Calculated properties

compound, space group, case, theory, result
Mo2 Nb1, "P3̄m1, #164", "tantalum substitutional on niobium (TaNb), 25% Ta substitution", r2SCAN, lattice constant a 4.510 Å; lattice constant c 2.785 Å; mean distance from the doped site to its 8 nearest neighbours 2.777 Å; change in volume per atom 0.106 %
B31 nickel monosilicide, -, "(100) face, film thickness 10.4 Å", PBE, density of states within about 0.2 eV of the Fermi level 0.398 states/eV per atom